We ran ωB97M-V without VV10//ωB97X-D3(BJ) on gaseous Zn(NMe2)2 (name: bis(dimethylamido)zinc) (remark: not checked against measurements) and found that its isotropic static electronic polarizability is 14.6 Å3.
When gaseous Ni(CO)2(py) (name: dicarbonyl(pyridine)nickel) is calculated with ωB97M-V without VV10//ωB97X-D3(BJ) (remark: not checked against measurements), the isotropic static electronic polarizability is 18.5 Å3.
When gaseous Mg(iPr-amd)2 (name: bis(N,N'-diisopropylacetamidinato)magnesium) is calculated with ωB97M-V without VV10//ωB97X-D3(BJ) (remark: not checked against measurements), the isotropic static electronic polarizability is 37.3 Å3.
When gaseous NbO(OMe)3 (name: trimethoxooxoniobium) is calculated with ωB97M-V without VV10//ωB97X-D3(BJ) (remark: not checked against measurements), the isotropic static electronic polarizability is 14.3 Å3.
When gaseous Ta(NEt2)3 (name: tris(diethylamido)tantalum) is calculated with ωB97M-V without VV10//ωB97X-D3(BJ) (remark: not checked against measurements), the isotropic static electronic polarizability is 35.0 Å3.
We ran ωB97M-V without VV10//ωB97X-D3(BJ) on gaseous Al(iPr)Cl2 (name: dichloro(isopropyl)aluminium) (remark: not checked against measurements) and found that its isotropic static electronic polarizability is 13.3 Å3.
We ran ωB97M-V without VV10//ωB97X-D3(BJ) on gaseous HOCO (name: hydroxyformyl radical) (remark: not checked against measurements) and found that its isotropic static electronic polarizability is 3.32 Å3.
We ran ωB97M-V without VV10//ωB97X-D3(BJ) on gaseous Mo(iPrCp)2 (name: bis(isopropylcyclopentadienyl)molybdenum) (remark: not checked against measurements) and found that its isotropic static electronic polarizability is 31.5 Å3.
We ran ωB97M-V without VV10//ωB97X-D3(BJ) on gaseous MgCl (name: magnesium monochloride) (remark: not checked against measurements) and found that its isotropic static electronic polarizability is 9.23 Å3.
We ran ωB97M-V without VV10//ωB97X-D3(BJ) on gaseous HfCl3(NEtMe) (name: trichloro(ethylmethylamido)hafnium) (remark: not checked against measurements) and found that its isotropic static electronic polarizability is 18.9 Å3.
We ran ωB97M-V without VV10//ωB97X-D3(BJ) on gaseous HfF4(PMe3) (name: tetrafluoro(trimethylphosphine)hafnium) (remark: not checked against measurements) and found that its isotropic static electronic polarizability is 14.7 Å3.
We ran ωB97M-V without VV10//ωB97X-D3(BJ) on gaseous BMeF (name: fluoro(methyl)boron) (remark: not checked against measurements) and found that its isotropic static electronic polarizability is 4.97 Å3.